Computed values

At the GGA-PBEsol level, YIn2N3 in Immm (on the lattice of YSc2N3) shows a shear modulus (Hill average) of 119.5 GPa, a Young's modulus (Hill average) of 306.8 GPa, a Poisson's ratio (Hill average) of 0.283, a longitudinal speed of sound in a polycrystal of 6.969 km/s and a transverse speed of sound in a polycrystal of 3.831 km/s.